Computed values

With r2SCAN+rVV10, we obtain for the reaction C=C + HBr → C(Br)-CH of one molecule with one C=C bond in hydrogenated a-C containing 36 atom % H (C₉₆H₅₄ supercell) (at one 1.34 Å bond picked as typical, with the attacked C bonded to 1 H and 2 C, and the double bond's other C to 3 C at angles of 114° and 123° to the bond, at the transition state) (remark: the glass is a bond-switching model; the highest of 2 saddles) a Bader charge of the attacked C of -0.03 e, a Bader charge of the double bond's other C of 0.04 e, a Bader charge of the molecule's Br of -0.38 e and a Bader charge of the transferred H of 0.09 e.